DFT results

rhombohedral Mg2FeCo3 in R-3m, no. 166, Ga-for-Co substitution (Ga_Co), 1 of 12 replaced
functional: DFT-LDA
remark: doubtful
net spin magnetization integrated over the cell: 18.26 Bohr magnetons

Ag3In4Sn in P3m1, Cd substituting for In (next to 3 Ag and 9 In), 1 in 16
functional: MACE-MPA-0 (machine-learned potential)
substitution energy E_sub: -0.05 eV

rhombohedral In7Te10 in R32, no. 155
functional: HSE06 hybrid DFT
calculated maximum bandgap in the neighbourhood of the Fermi energy: 1.720 eV
calculated energy of the lowest unoccupied state relative to the highest occupied state: 1.720 eV

MoSi2-type Ti2Pd in I4/mmm, W substituting for Pd, 1 in 9
functional: HISS
density of states within about 0.4 eV of the Fermi energy: 0.497 states/eV per atom

monoclinic Ba3Zn4Ge2(110) surface in C2/m, no. 12, 16.5 Å thick layer
functional: HSE06 hybrid DFT
calculated energy gap: 0.00 eV

tetragonal UGeTe in I4/mmm, no. 139, neutral U monovacancy (V_U), supercell size: 30 atoms, reference: pure elements
functional: BEEF-vdW
remark: doubtful: it includes the strain energy of another functional's geometry
E_f: 2.66 eV

orthorhombic ScSCl in Pmmn, no. 59, atomically thin sheet, 3 monolayers
functional: GW (G0W0 from r²SCAN)
calculated smallest direct gap: 4.074 eV

trigonal In8Te4Se3S in P3m1, no. 156
functional: r²SCAN+D3(BJ)-ATM
calculated maximum bandgap in the neighbourhood of the Fermi energy: 0.492 eV
calculated energy of the lowest unoccupied state relative to the highest occupied state: 0.492 eV

monoclinic Al5Ga3As6Sb2 in Cm, no. 8
functional: HSE06 hybrid DFT
calculated energy gap: 1.07 eV

monoclinic Au2CuSn4(110) surface in C2/m, no. 12, 7.7 Å thick layer
functional: DFT (PBEsol)
specific surface energy: 0.74 J m-2

monoclinic Ag2Al(010) surface in Cm, no. 8, 4.4 Å thick layer
functional: HSE06 hybrid DFT
calculated energy gap: 0.00 eV

hexagonal Nb2WAlC2 in P63mc, no. 186, neutral C monovacancy (V_C) (next to 6 Nb), supercell size: 48 atoms, reference: pure elements
functional: DFT (PBEsol)
remark: doubtful
E_f: 1.47 eV